Computed values

PBEsol predicts that TiRu4Nb3 (I4/mmm) has an average volume per atom of 15.2 A^3/atom.
MACE-MPA-0 (machine-learned potential) predicts that tetrataenite (FeNi) (uniaxial [100] strain of -1.5%) (remark: not the ground state) has an E(ε) − E(0) of 2.157 meV atom⁻¹ and a longitudinal stress in uniaxial tension (+) or compression (−) of -4.131 GPa.